DFT results

According to r2SCAN + SOC, negative charge carriers (e⁻) in CdV₂O₆ [C2/m] has a Seebeck coefficient at 300 K (doping 1e+18 per cm³) of -741 μV/K, a Seebeck coefficient at 300 K (doping 1e+19 per cm³) of -543 μV/K, a Seebeck coefficient at 300 K (doping 1e+20 per cm³) of -345 μV/K and a Seebeck coefficient at 300 K (doping 1e+21 per cm³) of -152 μV/K.